* Pd1 Ti1 V2 (P42/mmc): r²SCAN rigidity modulus 73.8 GPa, modulus of elasticity 189 GPa, Poisson ratio (ν) 0.28, D_calc 7.30 g/cm³, hydrostatic bulk modulus 146 GPa, universal anisotropy index A^U 0.33